{"formula": "ordered Mg₀.₅Hg₀.₅Te", "sg": "Pmn2₁, orthorhombic", "xc": "HISS+SOC", "computed smallest direct gap [eV]": 1.390}
{"formula": "elpasolite-type K₂LiFeF₆", "case": "O replacing F (O_F), on 1 of 24 sublattice sites", "xc": "r2SCAN-L", "remark": "doubtful: it includes the strain energy of another functional's geometry", "energy of substitution [eV]": 2.42}
{"formula": "Sc4 Zr1", "sg": "C2/m, monoclinic", "case": "Ti replacing Sc (Ti_Sc), on 1 of 24 sublattice sites", "xc": "TASK", "density of electronic states g(E) within roughly 0.4 eV on either side of the Fermi level [states/eV per atom]": 1.296}
{"formula": "ordered Cd₀.₄Hg₀.₄Zn₀.₂S", "sg": "Cm, monoclinic", "xc": "Stillinger-Weber (force field)", "arithmetic mean of the Voigt and Reuss shear moduli [GPa]": 28.61, "Young's modulus E in the Hill approximation [GPa]": 74.94, "Poisson's ratio (Hill)": 0.310, "polycrystalline longitudinal sound velocity [km/s]": 4.184, "v_t (polycrystal) [km/s]": 2.197, "elastic-constant Debye temperature T_D [K]": 254.1}
{"formula": "(100)-oriented Ge2 Np1 Pd2 surface", "sg": "I4/mmm, tetragonal", "case": "4.1 Å thick", "xc": "DFT (PBEsol)", "density of electronic states g(E) within roughly 0.2 eV on either side of the Fermi level [states/eV per atom]": 1.650, "DOS spin polarization near E_F [%]": 60.65}
{"formula": "Si1 Te3 Y1", "case": "neutral missing Y atom (v_Y) in a sheet, supercell size: 40 atoms", "xc": "DFT-LDA", "remark": "doubtful", "electron work function [eV]": 5.91}
{"formula": "(11-20)-oriented Br6 Ca1 Cs1 In1 surface", "sg": "P312, trigonal", "case": "14.4 Å thick", "xc": "r2SCAN+D4", "computed energy band gap [eV]": 2.76}
{"formula": "Ge7 Hf10", "sg": "P-31m, trigonal", "case": "neutral missing Hf atom (v_Hf) (site 2 of 3), Ge-rich environment, 34 atoms per supercell", "xc": "PET-MAD-S 1.6 (machine-learned potential)", "defect formation energy [eV]": 0.74}
{"formula": "B2 N1 P1", "sg": "Pmc2₁, orthorhombic", "case": "S replacing P (S_P), on 1 of 16 sublattice sites", "xc": "PET-MAD-S 1.6 (machine-learned potential)", "energy of substitution [eV]": -0.32}
{"formula": "A15 Mo3Sn", "sg": "Pm-3n", "case": "Ta substituting for Mo, 1 in 24", "xc": "r2SCAN meta-GGA", "a [Å]": 5.100, "average distance from the dopant site to its 14 nearest neighbors [Å]": 2.970, "ΔV_atom/V_atom [%]": 0.416}
{"formula": "KThCuS3", "sg": "Cmcm", "case": "neutral S vacancy (5-fold site), 36-atom cell, from the pure elements", "xc": "HSE06 hybrid DFT", "remark": "doubtful: it includes the strain energy of another functional's geometry", "defect formation energy [eV]": 4.33}
{"formula": "MnGeO3", "sg": "C2/c", "case": "Sb substituting for Ge, 1 in 8", "xc": "optB88-vdW", "remark": "not the ground state", "computed E_gap (HOMO-LUMO) [eV]": 0.195}
{"formula": "Hf2 Se6 Ta1", "sg": "R-3, rhombohedral", "case": "isolated sheet, 2 ML", "xc": "r2SCAN+D3(BJ)", "⟨d_NN⟩ [Å]": 2.618, "vertical distance between the top and bottom atoms [Å]": 9.414, "average interlayer distance d [Å]": 6.233}
{"formula": "(100)-oriented Ge1 Ni3 surface", "sg": "I4/mmm, tetragonal", "case": "5.4 Å thick", "xc": "DFT (PBEsol)", "density of electronic states g(E) within roughly 0.2 eV on either side of the Fermi level [states/eV per atom]": 1.194}
{"formula": "(10-11)-oriented N2 P1 U2 surface", "sg": "P-3m1, trigonal", "case": "8.7 Å thick", "xc": "DFT (PBEsol)", "E_surf [J m-2]": 2.10}
{"formula": "full-Heusler FeCo₂Ga", "case": "Nb replacing Ga (Nb_Ga), on 1 of 8 sublattice sites", "xc": "r2SCAN meta-GGA", "a [Å]": 5.710, "average distance from the dopant site to its 8 nearest neighbors [Å]": 2.484, "ΔV_atom/V_atom [%]": 2.041}
{"formula": "HfZr4Zn", "sg": "P4/mmm", "case": "(110) surface, 8.9 Å film", "xc": "optB88-vdW", "remark": "doubtful: it includes the strain energy of another functional's geometry", "E_surf [J m-2]": 1.63}
{"formula": "MgSc2SnO6", "sg": "R3", "case": "Ag substituting for Mg, 1 in 4", "xc": "r2SCAN+D3(BJ)", "energy of substitution [eV]": 6.96}
{"formula": "(010)-oriented C1 N1 Ta4 surface", "sg": "C2/m, monoclinic", "case": "6.2 Å thick", "xc": "r2SCAN+D3(BJ)", "electron work function [eV]": 3.66}
{"formula": "(110)-oriented Ru1 Ta1 Ti4 surface", "sg": "C2/m, monoclinic", "case": "11.6 Å thick", "xc": "DFT (PBEsol)", "E_surf [J m-2]": 2.32}
{"formula": "Ca1 La1 Ru1 Y2", "sg": "P4/mmm, tetragonal", "case": "neutral missing La atom (v_La), supercell size: 30 atoms", "xc": "r2SCAN+SOC", "density of electronic states g(E) within roughly 0.4 eV on either side of the Fermi level [states/eV per atom]": 0.901}
{"formula": "Eu1 Fe2 Si2", "sg": "I4/mmm, tetragonal", "xc": "DFT (PBEsol)", "remark": "doubtful", "a [Å]": 3.925, "cell parameter along the c axis [Å]": 9.766}
{"formula": "Ir2 Si1", "sg": "Pnma, orthorhombic", "xc": "HSEsol", "computed energy band gap [eV]": 0.00}
{"formula": "(001)-oriented Co1 P1 Ti1 surface", "sg": "Pnma, orthorhombic", "case": "6.8 Å thick", "xc": "r2SCAN+rVV10", "E_surf [J m-2]": 3.08}
{"formula": "(100)-oriented Pt7 Sb2 Sn1 surface", "sg": "I4/mmm, tetragonal", "case": "4.0 Å thick", "xc": "r2SCAN meta-GGA", "density of electronic states g(E) within roughly 0.2 eV on either side of the Fermi level [states/eV per atom]": 0.506}
{"formula": "Mg3RhAg2", "sg": "P4/mmm", "case": "(110) surface, 11.2 Å film", "xc": "r2SCAN meta-GGA", "density of electronic states g(E) within roughly 0.2 eV on either side of the Fermi level [states/eV per atom]": 0.358}
{"formula": "Cu1 Rh3", "sg": "C2/m, monoclinic", "case": "neutral O at an interstitial site (Oᵢ), supercell size: 32 atoms", "xc": "PBEsol+U", "density of electronic states g(E) within roughly 0.4 eV on either side of the Fermi level [states/eV per atom]": 1.190}
{"formula": "NbMoCo4", "sg": "P-6m2", "xc": "r2SCAN meta-GGA", "density of electronic states g(E) within roughly 0.4 eV on either side of the Fermi level [states/eV per atom]": 1.456}
{"formula": "(11-20)-oriented Br1 Sb1 Sr2 surface", "sg": "R-3m, rhombohedral", "case": "7.1 Å thick", "xc": "r2SCAN meta-GGA", "computed smallest direct gap [eV]": 0.746}
{"formula": "ordered GaP₀.₇₅As₀.₂₅", "sg": "Cc, monoclinic", "case": "neutral Ga on the P site (Ga_P) (site 1 of 3), 32-atom cell, μ_i = μ_i(pure element)", "xc": "HSE06 hybrid DFT", "remark": "doubtful: it includes the strain energy of another functional's geometry", "defect formation energy [eV]": 2.70}
{"formula": "Ru3 Ta1", "sg": "Pm-3m, cubic", "xc": "WC", "computed energy band gap [eV]": 0.00}
{"formula": "BaI4", "sg": "P-1", "xc": "SevenNet-l3i5 (machine-learned potential)", "enthalpy of formation [eV/atom]": -1.24}